Computed values

r2SCAN meta-GGA gives weberite-type calcium pyroantimonate a shear modulus μ of 96 GPa and an E-modulus of 240 GPa.
r²SCAN+rVV10 predicts that SnMgLiNaSe$_{4}$ [P2$_{1}$, no. 4] has a K$_{0}$ of 31 GPa.
HSE06 hybrid DFT gives Ca$_{2}$Ba$_{6}$As$_{2}$Te$_{5}$ [R$\bar{3}$m, no. 166] a calculated lowest direct bandgap of 2.29 eV and a calculated band gap with SOC of 1.98 eV.
r2SCAN meta-GGA predicts that Zr5AgHg2 [P-4m2] has a formation energy from the elements of -0.11 eV/atom.
r²SCAN+rVV10 gives the neutral Ag vacancy (Vac$_\text{Ag}$) in VAgCs$_{2}$Te$_{4}$ [Fddd, no. 70] (in the silver-rich limit) a defect formation energy of 1.10 eV.
a learned potential, on a structure that the potential relaxed and DFT didn't gives SnInRh$_{2}$ [I4/mmm, no. 139] a volume of the MLFF-optimized structure without DFT optimization of 16.30 Å³/atom, a formation energy from a machine-learning potential on its own relaxed structure without DFT relaxation of -0.486 eV/atom and a MLIP energy above competing phases (MLIP-relaxed structure, no DFT relaxation) of 62 meV/atom.
r2SCAN meta-GGA predicts that Rh$_{7}$AsP$_{3}$ [R3m, no. 160] has a particle elongation (Gibbs–Wulff construction) of 1, an ECS flatness of 1.04, an area fraction of the dominant facet family in the Wulff shape of 33 %, a weighted surface energy of the Wulff shape of 1.55 J/m2, a formation energy at a particle size of 5 nm of -0.544 eV/atom and a particle sphericity from the Wulff construction of 0.95.
r2SCAN meta-GGA gives Ga$_{2}$RuCoScY [Pmc2$_{1}$, no. 26] a net magnetic moment μ of 0.00 Bohr magnetons per atom.
r2SCAN meta-GGA gives La$_{2}$BaSb$_{2}$ [P4/mbm, no. 127] a volume of 35.5 Å³/atom.
r2SCAN meta-GGA predicts that PdCoFe$_{6}$ [P4/mmm, no. 123] (remark: the magnetic order is undecided) has a net magnetic moment μ of 2.39 Bohr magnetons per atom.
r2SCAN meta-GGA predicts that the (10-2) surface of Ca2MgScAlSiO8 [P21/m] has a surface energy per unit area of 1.46 J/m2.
r2SCAN meta-GGA gives GdTlSe$_{2}$ [R$\bar{3}$m, no. 166] a volume of 29.7 Å³/atom.
r2SCAN meta-GGA predicts that GaLa$_{3}$N [Cmcm, no. 63] has a formation energy from the elements of -0.90 eV/atom.
HSE06 hybrid DFT predicts that AlZn$_{12}$MgLiGeF$_{32}$ [P1, no. 1] has a calculated energy gap of 4.93 eV.
PBEsol, at the ground state's structure predicts that GdSiO$_{3}$ [P2$_{1}$/c, no. 14] has an estimated energy of the trivalent cerium 5d state below the bottom of the conduction band of 0.88 eV.
HSE06 hybrid DFT gives Nb$_{2}$AgO$_{6}$ [Immm, no. 71] a calculated energy gap of 1.45 eV.
revTPSS gives In$_{5}$CrTi [Cmmm, no. 65] a site magnetic moment (max.) of 3.20 μ_B, a saturation magnetization of 0.00 T, an absolute value of the spin polarization at E$_{F}$ of 0.00 % and an energy by which FM order is favored over the best competing order of -67 meV per magnetic atom.
r2SCAN meta-GGA gives Os$_{3}$CrTi$_{2}$ [P$\bar{3}$m1, no. 164] a volume of 14.2 Å³/atom.
r²SCAN+rVV10 gives Ga$_{3}$Mo$_{3}$Ge$_{2}$As [Fdd2, no. 43] (remark: the magnetic order is undecided) a site magnetic moment (max.) of 0.32 μ_B, a saturation magnetization of 0.10 T, an absolute value of the spin polarization at E$_{F}$ of 14 % and an energy by which FM order is favored over the best competing order of 2.4 meV per magnetic atom.
r2SCAN meta-GGA gives lithium aluminum telluride (LiAlTe$_{2}$) [I$\bar{4}$2d, no. 122] a net magnetic moment μ of 0.00 Bohr magnetons per atom.
r²SCAN (on a learned potential's structures, which DFT didn't relax again where its forces were small, with any size correction from that potential's own relaxations) predicts that SrMg23O24 [Cmmm] (ion: H, by: interstitial, directions: 1) has a migration energy E$_{m}$ of H_i along the easiest route of 0.1 eV.
r2SCAN meta-GGA predicts that HfTi2TaNbC5 [Imm2] has a formation energy from the elements of -0.89 eV/atom.
HSE06 hybrid DFT gives BeZn$_{3}$O$_{4}$ [Pmn2$_{1}$, no. 31] a formation energy from the elements of -1.84 eV/atom.
r²SCAN+rVV10 gives Sr3Ni4 [P31m] a formation energy from the elements of 0.04 eV/atom.
r²SCAN+rVV10 predicts that Pt$_{17}$NiS$_{36}$ [P2/m, no. 10] has a volume of 18.6 Å³/atom.
r2SCAN meta-GGA gives Pd$_{3}$ScY$_{2}$ [Cmcm, no. 63] a net magnetic moment μ of 0.00 Bohr magnetons per atom.
r2SCAN meta-GGA gives GaP$_{2}$O$_{2}$N$_{3}$ [Pbam, no. 55] a formation energy from the elements of -1.11 eV/atom.
r2SCAN meta-GGA predicts that Co$_{3}$VHf$_{2}$ [R$\bar{3}$m, no. 166] has a formation energy from the elements of -0.26 eV/atom.
r2SCAN meta-GGA gives TcAlSi$_{23}$O$_{47}$ [P1, no. 1] a net magnetic moment μ of 0.03 Bohr magnetons per atom.
r2SCAN meta-GGA gives AgNpO4 [R-3m] a net magnetic moment μ of 0.00 Bohr magnetons per atom.
r2SCAN meta-GGA gives the (10$\bar{1}$7) surface of LaCaSb$_{2}$ [R$\bar{3}$m, no. 166] (remark: perhaps lowered by a distortion) a surface energy per unit area of 0.53 J/m2.
r2SCAN meta-GGA gives SnBa$_{2}$B$_{6}$S$_{12}$ [R$\bar{3}$, no. 148] a K$_{0}$ of 27 GPa.